## bare Co(0001) versus amorphous SiO2 with 4.1 OH per nm², initial uptake of bis(cyclopentadienyl)cobalt after the inhibitor aniline (100 Pa; a layer with a one-molecule gap in each cell wherever it stays), precursor at 10 Pa
transition-state theory on rev-vdW-DF2//r2SCAN+rVV10 (no better than guessing on published processes) results
remark: this method missed its lab check on sticking probabilities; first steps on ideal surfaces, not a film's selectivity; one patch of a glass that a learned potential made; the slab has a lower form; this approach missed its lab check on selectivity; uptake on Co(0001) is rough
log10[uptake rate on Co(0001) / uptake rate on SiO2] at 150 °C: 11.5
log10[uptake rate on Co(0001) / uptake rate on SiO2] at 250 °C: 9.1
log10[uptake rate on Co(0001) / uptake rate on SiO2] at 350 °C: 7.5